Simulation summary

With LDA, we obtain for ZnN [F-43m, No. 216] an energy of formation of 0.33 eV/atom. Calculations on GaAl6N3As4 [R3m] with PBEsol yield an energy of formation of -0.36 eV/atom. Calculations on SrPt2Ag3 [P6/mmm, No. 191] with LDA (remark: doubtful: it includes the strain energy of another functional's geometry) yield an energy of formation of -0.26 eV/atom. With LDA, we obtain for MgPd2Cd [Fm-3m] an energy of formation of -0.59 eV/atom. Calculations on Ta4WRu3 [P4/mmm] with HSE06 (remark: doubtful: it includes the strain energy of another functional's geometry) yield an energy of formation of -0.43 eV/atom. Calculations on CaNi3 [R-3m, No. 166] with PBEsol yield an energy of formation of -0.05 eV/atom. Calculations on Nb6WPt [I4/mmm, No. 139] with RPA@r²SCAN yield an energy of formation of -0.17 eV/atom. With SG4, we obtain for LaFClI [R3m, No. 160] (remark: doubtful: it includes the strain energy of another functional's geometry) an energy of formation of -2.71 eV/atom. Calculations on W6B3C [Amm2, No. 38] with HSE06 yield an energy of formation of -0.04 eV/atom. With SevenNet-0 (machine-learned potential), we obtain for Na3TaSe4 [I-42m, No. 121] an energy of formation of -0.95 eV/atom. With LDA, we obtain for BeHg4S3Te2 [R3m] (remark: doubtful: it includes the strain energy of another functional's geometry) an energy of formation of -0.20 eV/atom. Calculations on BaMnP [P4/nmm] with PBEsol yield an energy of formation of -0.78 eV/atom.